Calculated properties

| Compound | Space group | Functional | Result |
|---|---|---|---|
| ZrCl | P-3m1 | optB86b-vdW | computed band gap 0.0 eV |
| GaSb doped to 10^20.1 cm⁻³ with beryllium and grown at 700 °C with the anion chemical potential a fraction 0.83 of the way from the anion-poor to the anion-rich limit | - | HSE (33% exact exchange) defect energies in mass action | base-10 logarithm of the hole concentration per cm³ 20.10; log₁₀ solid solubility (cm⁻³) 20.23; supersaturation in energy terms -0.0738 eV |